With PBE, we obtain for LiCuAl2 (space group P-3m1) (remark: without LO-TO splitting) a highest zone-center phonon frequency of 422 cm⁻¹.